Rh(C2H4)(acac)/Rh(111), acac: acetylacetonate by rev-vdW-DF2 => shortest Rh_ads–Rh_surf distance 2.46 Å, closest C(ads)–Rh(surf) contact 2.12 Å, closest O(ads)–Rh(surf) contact 2.16 Å, intra-adsorbate Rh–C bond length 2.07 Å, longest carbon-carbon bond length in the adsorbate 1.51 Å, largest Rh-O bond length inside the adsorbate 2.15 Å
RhF4 on the Al/Rh-terminated (110) surface of RhAl by rev-vdW-DF2 => shortest Rh_ads–Rh_surf distance 2.51 Å, closest F(ads)–Al(surf) contact 1.84 Å, largest Rh-F bond length inside the adsorbate 2.08 Å